{"formula": "Fe₇Rh", "sg": "Im3̄m", "xc": "r2SCAN meta-GGA", "net magnetic moment μ [Bohr magnetons per atom]": 2.51}
{"formula": "Ho₄NiRh₃", "sg": "Pmmm", "xc": "r2SCAN meta-GGA", "remark": "4f moments left out", "net magnetic moment μ [Bohr magnetons per atom]": 0.00}
{"formula": "CaZrSi2O7", "sg": "C2", "xc": "HSE06 hybrid DFT", "calculated Eg [eV]": 6.60}
{"formula": "ordered Ta₀.₅Nb₁.₅Ni", "sg": "Fmm2", "xc": "r2SCAN meta-GGA", "modulus of rigidity (G) [GPa]": 72.5, "Young's modulus [GPa]": 195}